O$_{4}$Sr$_{2}$Zr (#138) by an optimally tuned hybrid with spin-orbit coupling → theoretical band gap 5.73 eV